DFT results

Formula & Space group & Method & Heat of formation [eV atom⁻¹] \\
\hline
Ge2Sb2S5 & P-3m1 & r²SCAN+rVV10 & -0.2 \\